{"formula": "D022 TaAl3", "sg": "I4/mmm", "case": "Zn substituting for Ta, 1 in 9", "xc": "r²SCAN+rVV10", "substitution energy [eV]": 2.5}